Simulation summary

compound; symmetry; system; method; remark; energy of formation [eV per atom]
Al4PtSi; R-3m, #166; -; N12; doubtful: it includes the strain energy of another functional's geometry; -0.39
SrPd2Ga3; P6/mmm; -; SevenNet-0 (machine-learned potential); -; -0.66
RhNbZr2; P4/mmm, #123; -; OFR2; doubtful: it includes the strain energy of another functional's geometry; -0.38
Cs6KNaS4; I-42m; -; PET-MAD-S 1.6 (machine-learned potential); -; -1.19
Hf2S3Se; P21/m; sheet, 1 layer; r2SCAN+rVV10; doubtful: it includes the strain energy of another functional's geometry; -1.73
Mn2NbHf; Fm-3m, #225; -; r²SCAN; doubtful: it includes the strain energy of another functional's geometry; 0.01
Ca2Pt2In; C2/c; -; r²SCAN; -; -0.99
MnInF3; Ama2, #40; -; BEEF-vdW; "not the ground state; doubtful: it includes the strain energy of another functional's geometry"; -2.22
Mo2NbSe6; Cm, #8; -; r2SCAN+D3(BJ); -; -0.82
SnCuAg2; Pmmn, #59; -; r2SCAN+D3(BJ); doubtful: it includes the strain energy of another functional's geometry; 0.07
CoGdB2; Cc, #9; -; PET-OMat-S (machine-learned potential); -; -0.28
SnSr4BaS6; C2/m, #12; -; HSE; -; -1.96
AlZnPdBa; R3m, #160; -; r²SCAN; -; -0.52
Pd5Rh; P4/mmm, #123; -; PET-MAD-S 1.6 (machine-learned potential); -; 0.02
ZnCd4MgTe6; P3m1, #156; -; MS-PBEl; doubtful: it includes the strain energy of another functional's geometry; -0.52
Li2ScSbS4; P2/m; -; GGA-PBEsol; -; -1.26
PdCoFe10; C2/m, #12; -; r²SCAN; -; -0.05
PtSnVSe6; Cm, #8; -; r2SCAN+D3(BJ); -; -0.53
MnAu2Ag; I-4m2; -; r²SCAN; -; -0.19
Fe2Mg; P6_3/mmc, #194; -; WC; doubtful: it includes the strain energy of another functional's geometry; 0.14
Co5Mn; Amm2, #38; -; LDA; doubtful: it includes the strain energy of another functional's geometry; 0.00
Mo8W2Ta; C2/m, #12; -; optPBE-vdW; doubtful: it includes the strain energy of another functional's geometry; -0.05
Bi2Sb2SeSTe4; -; two-dimensional crystal; GGA-PBEsol; -; -0.21
TaPd2; Immm; -; mBEEF; doubtful: it includes the strain energy of another functional's geometry; -0.50